Computed values

[r2SCAN meta-GGA] the L12 Al3Sc(111) / 7 atomic planes of Ti-terminated rock-salt TiN(111) / L12 Al3Sc(111) junction, listed from the bottom up, matched at 1:4:1 surface cells, strained by up to 2.3%, close-packed rows parallel, the two leads aligned (remark: this method missed its lab check; an idealized interface): Wad (TiN/upper Al₃Sc) = 3.92 J/m2
[HSE06 (partly with r²SCAN force constants) + T-matrix and Boltzmann transport] diamond cubic Si [Fd-3m], Cu on Si's site, charge -1, no free-carrier scattering, 1e20 defects/cm³ (remark: the same calculation in r2SCAN missed its lab check on dopants that give free carriers; rough, as its electronic state depends on the k-points; the force constants are rough): avg. phonon-defect relaxation rate 1/τ_def (f = 1 THz) = 1.9 ns⁻¹, avg. phonon-defect relaxation rate 1/τ_def (f = 1.5 THz) = 18 ns⁻¹, avg. phonon-defect relaxation rate 1/τ_def (f = 2 THz) = 220 ns⁻¹, avg. phonon-defect relaxation rate 1/τ_def (f = 3 THz) = 230 ns⁻¹, avg. phonon-defect relaxation rate 1/τ_def (f = 4 THz) = 160 ns⁻¹, avg. phonon-defect relaxation rate 1/τ_def (f = 6 THz) = 120 ns⁻¹
[HSE06-D3//r²SCAN+rVV10] TiCl4 adsorbed on bare monoclinic WO3(001), coverage 0.92 per nm², intact (remark: not checked against measurements): energy of adsorption, negative when adsorption is favorable = -1.09 eV
[r2SCAN meta-GGA] rhombohedral AlF₃, arsenic-on-aluminum substitution (AsAl): As site-projected magnetic moment inside the PAW augmentation sphere, defect charge -3 = 0.42 μ_B
[DFT-LDA] perovskite SrTiO₃ with 2 In substituting for Ti and 1 O vacancy per 4 formula units, minimum-energy configuration among those sampled, fully optimized, Cm symmetry, a ≤ b ≤ c in pseudocubic notation (remark: the same calculation in r2SCAN+rVV10 missed its lab check; omits the quantum motion that keeps real SrTiO3 non-polar): soft-mode frequency along the a axis = 46 cm-1, soft-mode frequency (E ∥ b) = 177 cm-1, frequency of the soft mode polarized along c = 64 cm-1, proportion of the ionic dielectric response along a arising from the soft phonon = 0.38, Δε_soft/ε_ion along b = 0.14, soft-mode fraction of the ionic dielectric constant along c = 0.20
[ωB97M-V//ωB97X-D3(BJ)] gaseous FeMe2⁻, anion of: dimethyliron: spin degeneracy of the electronic ground state = 4
[RPBE on rescaled r²SCAN geometries] OsAl [Pm-3m], Cl trapped at a vacancy of Os (remark: not checked against measurements): common logarithm of the vacancy content per matrix atom that puts half of the Cl in Cl–vacancy complexes at 100 °C = -60.4, common logarithm of the vacancy content per matrix atom that puts half of the Cl in Cl–vacancy complexes at 400 °C = -34.3, common logarithm of the vacancy content per matrix atom that puts half of the Cl in Cl–vacancy complexes at 800 °C = -22.2
[DFT (PBEsol)] hydroxylated (1̄11)-oriented monoclinic HfO₂ surface with 2.3 × 10¹⁴ terminal and 2.3 × 10¹⁴ bridging OH per cm², band of the antisymmetric deformation of CH3 bonded to N (4 modes per cell) at the reacting site after the step O-H* + SiMe2(NMe2)2 → O-SiMe2(NMe2)* + HNMe2, 1.3 nm² supercell (remark: not checked against measurements; the product may have lower forms; rough, from few k-points): integrated IR absorption intensity per cell, summed over both in-plane polarisations = 51 km/mol
[LDA on r²SCAN+rVV10 geometries] (314̄0)-oriented 180° domain wall in GaN with the wurtzite structure, IDB* structure, kink-kink separation 3.5 cells, kink-mediated wall motion using the existing kinks, ε_biax = +2% (⊥ polar axis) (remark: not checked against measurements): areal energy density of the domain wall = 342 mJ/m², domain-wall motion barrier per unit wall area = 134.1 mJ/m²
[rev-vdW-DF2] CH₃N(CH₃)CH₂CH(O)N(CH₃)CH₃ on Co(0001): Bader charge on the adsorbate (net) = -0.54 e, work function shift on adsorption at 1 adsorbate per 0.85 nm² = -1.59 eV, top harmonic vibrational frequency of the adsorbed species = 3034 cm-1
[HSE06 on r²SCAN geometries] amorphous InZnO_x (In/Zn = 1/3), O atom (bonded to 4 Zn; 3.14 Å from the defect) at interstitial H (charge -1; as H on metal; nearest metals Zn at 1.6 Å, Zn at 1.8 Å, In at 2.2 Å, Zn at 2.6 Å and Zn at 3.4 Å) (remark: such values missed their lab check; a learned potential made the glass; usually not the lowest form at this charge; includes a lasting rearrangement of the glass): C_Q (e²qQ/h) of ¹⁷O = -2.33 MHz
[HSE06 (partly with r²SCAN force constants) + T-matrix and Boltzmann transport] zinc-blende GeSi, hafnium-on-silicon substitution (HfSi), ordered cell, neutral defect density 1e20 cm⁻³ (remark: the same calculation in r2SCAN missed its lab check; from a small supercell, whose images affect the defect strongly; the real, disordered material conducts heat much less well): avg. phonon-defect relaxation rate 1/τ_def (f = 0.5 THz) = 0.11 ns⁻¹, avg. phonon-defect relaxation rate 1/τ_def (f = 1 THz) = 2.9 ns⁻¹, avg. phonon-defect relaxation rate 1/τ_def (f = 1.5 THz) = 160 ns⁻¹, avg. phonon-defect relaxation rate 1/τ_def (f = 2 THz) = 110 ns⁻¹, avg. phonon-defect relaxation rate 1/τ_def (f = 3 THz) = 150 ns⁻¹, avg. phonon-defect relaxation rate 1/τ_def (f = 4 THz) = 94 ns⁻¹
[LAK ΔSCF on r²SCAN geometries] non-crystalline In–Ga–Zn oxide with [In]:[Ga]:[Zn] = 2:2:1, O atom (of a hydroxyl; neighbours Ga at 1.88 Å (which has 4 O), In at 2.13 Å (5 O); H at 0.972 Å; 0.97 Å from the defect) at interstitial H (charge -1; as a hydroxyl; nearest metals Ga at 2.3 Å, In at 2.7 Å, Ga at 2.9 Å, In at 2.9 Å and Ga at 2.9 Å) (remark: a learned potential made the glass; metals trap two of the electrons, and in HSE06 such forms are almost never as stable as charge +1; without the cell's charged background, about 0.2 eV higher per unit of positive charge): ΔBE(O 1s) relative to the O mean in the defect-free film = 2.28 eV
[r2SCAN meta-GGA] non-crystalline In–Ga–Zn oxide with [In]:[Ga]:[Zn] = 4:1:1, O atom (bonded to 1 In, 1 Ga and 2 Zn; 2.50 Å from the defect) at interstitial H (charge +1; as a hydroxyl; nearest metals Ga at 2.5 Å, In at 2.5 Å, In at 2.5 Å, Zn at 2.7 Å and In at 3.3 Å) (remark: not checked against measurements; a learned potential made the glass; without the cell's charged background, about 0.2 eV higher per unit of positive charge; with the core hole its sign may differ): initial-state contribution to the O 1s binding energy shift from the average over O atoms in the defect-free film = 0.05 eV, defect-induced initial-state shift in the O 1s binding energy of the same atom = 0.10 eV
[r²SCAN+rVV10] polar orthorhombic (Pca21) HfO₂ with Ta on 12.5% of the cation sites and N on 6.25% of the anion sites, no applied stress, one quasirandom Hf₂₈Ta₄O₆₀N₄ supercell, single-domain homogeneous reversal, Pbcm-mediated, O crossing from one side of the cation planes to the other: average anion displacement relative to the cations = 0.683 Å, effective charge per anion over the polarisation reversal path = -2.04 e
[transition-state theory on r²SCAN+rVV10] densified amorphous SiO2, one H2 molecule, at one cell's bottleneck, in a ring of 8 Si and 8 O atoms, centred 1.92 Å from the nearest atom of the undisturbed glass, closest contact H to O 2.18 Å (remark: not checked against measurements; the glass is a bond-switching model; uncertain by an order of magnitude or more; a real film may be far more permeable): log10 of that cell's dilute-gas permeability in mol/(m s Pa) at 25 °C = -25.7, log10 of that cell's dilute-gas permeability in mol/(m s Pa) at 200 °C = -21.0, log10 of that cell's dilute-gas permeability in mol/(m s Pa) at 400 °C = -18.7, log10 of that cell's dilute-gas permeability in mol/(m s Pa) at 900 °C = -16.2
[ωB97X-D3(BJ)] gas-phase abstraction Ru(PhEt)(chd) + H → Ru(cyclo[C(CH2CH2)CHCHCHCHCH])(chd) + H2, PhEt: ethylbenzene, chd: 1,3-cyclohexadiene: r(C–H) of the reacting bond in the first reactant = 1.10 Å, C-H Mayer BO (reacting bond, reactant 1) = 0.97, Hirshfeld charge of Ru in the first reactant = 0.32 e, reaction-centre C charge in the first reactant by Hirshfeld partitioning = -0.12 e
[r²SCAN with semicore states] amorphous InGaO_x (In/Ga = 1/5), O atom (bonded to 3 Ga at 1.83 to 2.06 Å), quenched sample no. 2, free of defects (remark: such values missed their lab check; a learned potential made the glass): C_Q (e²qQ/h) of ¹⁷O = 5.67 MHz
[HISS] H at an interstitial site in amorphous In-Ga-Zn oxide (In:Ga:Zn = 2:1:2 at. ratio), S7 (161-atom structural model) (remark: a learned potential made the glass; not checked against measurements): Ec − E(+1/-1) between the ground-state sites of the two charge states (q = -1: hydride only) = -0.81 eV, defect level +1/-1 below EC (positive = below the CBM), with each charge state at its minimum-energy site = -0.39 eV
[r²SCAN with semicore states] Ga₂O₃ in the amorphous phase, O atom (bonded to 3 Ga at 1.83 to 2.01 Å), quenched sample no. 3, free of defects (remark: such values missed their lab check; a learned potential made the glass): C_Q (e²qQ/h) of ¹⁷O = 5.93 MHz
[HSE06 on r²SCAN geometries] InGaZnO₄ in the amorphous phase, O atom (bonded to 3 In and 1 Zn; 3.34 Å from the defect) at an O vacancy (charge 0; the missing O was bonded to 1 In, 1 Ga and 1 Zn; nearest metals Ga at 1.7 Å, Zn at 1.8 Å, In at 2.4 Å, Zn at 3.2 Å and In at 3.4 Å) (remark: such values missed their lab check; a learned potential made the glass): C_Q (e²qQ/h) of ¹⁷O = 4.98 MHz
[r²SCAN+rVV10 on rescaled r²SCAN geometries] Ni₃Al [Pm3̄m], carbon diffusing interstitially (remark: not checked against measurements; run without spin, though r2SCAN would give the crystal moments): 3D migration energy barrier Em without zero-point correction = 2.88 eV, ZPE-corrected 3D migration barrier (ZPE from r2SCAN) = 2.83 eV
[DLPNO-CCSD(T)/CBS//B3LYP-D4 plus ωB97M-V/SMD solvation] Si-O bond breaking by F⁻ in the water-solvated Si(CH₃)₃-OH cluster model of a low-dielectric-constant organosilicate, associative attack at 1 molar etchant, with 3 more water molecules included explicitly (remark: this method missed its lab check): overall free-energy barrier ΔG‡ (25 °C, largest climb from the reactants or any earlier minimum) = 101.3 kJ/mol, log10(k_Eyring/s⁻¹) per bond at 25 °C with 1 mol/L etchant = -5.0
[one-shot HSE06 on r²SCAN+rVV10 orbitals and geometries] 4-cation-layer rutile (P42/mnm) SnO₂(110) slab in vacuum, clean film held at -2% biaxial lattice strain (remark: this method missed its lab check; the k-mesh can miss a band edge): bulk-referenced ionization potential (average of the two surfaces) = 9.52 eV
[HSE06 hybrid DFT] bixbyite In₂O₃ [Ia3̄], nickel-on-indium substitution (NiIn), charge 0, spin 1/2, on the In site with 6 O at a mean 2.18 Å, about Ci symmetry, nucleus: In with 6 O at 2.12 to 2.24 Å, 3.79 Å from the atom with the most spin, mean of 2 alike (remark: the isotropic part lacks core polarization): principal ¹¹⁵In hyperfine coupling constant of smallest magnitude = 24.4 MHz, indium-115 hyperfine tensor eigenvalue with the second-largest absolute value = 25.0 MHz, A(¹¹⁵In) principal value (largest in magnitude) = 25.4 MHz
[RPBE] HF on the clean (001) surface of tetragonal β-Mo₂N-type W₂N, molecular adsorbate, areal density 0.68 nm⁻² (remark: the same calculation in r2SCAN+rVV10 missed its lab check; the surface is metastable, as it has a lower form; at best metastable, as a reacted form is lower in r2SCAN+rVV10): energy of adsorption, negative when adsorption is favorable = -0.21 eV
[PBEsol on HSE06 geometries] SiO2 on Si(110), Si dangling bond (backed by three O) (charge +1; 4.0 Å into the amorphous SiO2 from the interface; nearest its centre are Si at 0.0 Å, O at 1.6 Å and O at 1.6 Å) in a stack (remark: atoms' shifts narrowly missed their lab check; one small model of the interface; atoms move off their sites): Si 2p ΔBE due to the defect (initial state, single atom, r = 3.0 Å from the defect centre) = 0.65 eV, initial-state Si 2p BE shift due to the defect for the atom with the 3rd highest of 3 distinct values 3.1 Å from its center = 0.56 eV, initial-state Si 2p core-level shift (CLS) in binding energy due to the defect for a single atom at 3.1 Å from its centre (2nd highest in value of 3 inequivalent sites there) = 1.32 eV, initial-state contribution to the defect-induced Si 2p binding-energy shift ΔEB of an individual atom 3.1 Å from the defect center (algebraically largest of 3 distinct shifts at that distance) = 1.48 eV, defect-induced O 1s XPS binding energy shift in the initial-state approximation for the one atom of the lower-valued of 2 types located 3.1 Å from the center of the defect = 0.48 eV, defect-induced O 1s core-level binding energy shift (initial-state approximation, single atom at 3.1 Å from the defect centre, higher-valued of 2 groups there) = 0.90 eV
[r²SCAN+rVV10] clean tungsten (110) surface, inhibitor layer of 1-hexyne (bound by BuCCH → C6H9* + ½ H2), lateral cell area 1.48 nm², 0.7 molecules per square nanometre: A_vdW/A_surface, with A_vdW the area covered by the molecules' van der Waals spheres = 0.24, largest gap diameter = 8.9 Å, mean molecular height above the surface, measured to the topmost atom = 5.1 Å
[RPBE + Boltzmann transport with electron-phonon scattering] YCoC2 [Amm2], axes a < b < c (remark: the same calculation in r2SCAN missed its lab check on Hall coefficients for a constant mean free path; the functionals disagree on the Hall coefficient's sign): 295 K ordinary Hall coeff. (low field, B along a, − for electrons, + for holes) = 5.67 ×10⁻¹⁰ m³/C, initial slope dρ_H/dB of the ordinary Hall resistivity for B ∥ b at 295 K (negative if electron-like) = 2.05 ×10⁻¹⁰ m³/C, low-field ordinary Hall coefficient RH at 295 K for B ∥ c = -7.54 ×10⁻¹⁰ m³/C, orientationally averaged weak-field ordinary Hall coefficient at 295 K = 0.058 ×10⁻¹⁰ m³/C
[PBEsol on r²SCAN geometries] Co_i in amorphous CaMgSi₂O₆, electron chemical potential at midgap (remark: not checked against measurements; a learned potential made the glass): charge state with the lowest formation energy = 2 e
[DD-r²SCAN] alpha-Al₂O₃ [R3̄c], fluorine–vacancy complex (FO–VAl), ground-state structure at each charge state q (remark: the supercell may bias an open shell's anisotropy; not checked against measurements): ∂E^f/∂ε_biax, (001) plane, tensile ε > 0, q = -1, EF = VBM = -148 meV/%, strain sensitivity of the defect formation energy under [100] uniaxial tensile stress, signed minimum over orientations (q = -1, Fermi level at VBM) = -56 meV/%, maximum strain derivative of the defect formation energy over orientations, uniaxial tension along [100], charge state -1, Fermi level at the VBM = -45 meV/%
[r2SCAN meta-GGA] C [Fd3̄m], PKA on the C sublattice, PKA coordinated by 4 C, 184-atom supercell, 0 K, recoil direction [-0.04 -0.73 1], 35° from the direction to a bonded neighbor, impact parameter 0.4 Å with the C atom 2.5 Å ahead, single trajectory, PKA energy 27.1 eV (remark: not checked against measurements): stored energy of the relaxed damage = 7.43 eV